Computed values

According to r2SCAN, the Mn_Ru + N_i defect complex in elemental ruthenium (No. 194) (96-site cell, 1.78 Å separation, no common host neighbours, N with 3 Ru neighbours) (remark: not checked against measurements; the functionals find different magnetic states) has a binding energy Eb (positive values indicate an attractive interaction) of 0.220 eV. According to r2SCAN, the Al_Cu–Mo_Cu defect pair in copper (No. 225) (supercell of 108 sites, pair distance 2.64 Å, ideal sites 2.53 Å apart, 4 shared host neighbours) (remark: this method missed its lab check on indium's pairs in Cu and Ag) has a binding energy Eb (positive values indicate an attractive interaction) of 0.090 eV. At the RPBE on rescaled r2SCAN geometries level, the complex of two aluminum atoms replacing two silicon atoms in nickel monosilicide (No. 62) (MnP-type structure, 96-site supercell, pair separation 3.85 Å, lattice-site separation 3.80 Å, 2 shared host neighbors) (remark: not checked against measurements) shows a binding energy Eb (positive values indicate an attractive interaction) of -0.036 eV. At the RPBE on rescaled r2SCAN geometries level, the interstitial-substitutional C-P pair (P on the Mo site) in molybdenum (No. 229) (supercell with 108 lattice sites) (remark: not checked against measurements; the interaction reaches far, so further shells and periodic images may matter) shows a binding energy of the lowest-energy configuration found (positive = attractive) of 0.801 eV.